{"formula": "Sc3In2N5", "sg": "Immm, no. 71", "case": "(010) facet, 4.6 Å film", "xc": "PBEsol", "E_vac − E_VBM [eV]": 4.00}
{"formula": "phase III KNO3", "case": "(11-20) facet, 11.0 Å film", "xc": "revTPSS", "E_vac − E_VBM [eV]": 6.08}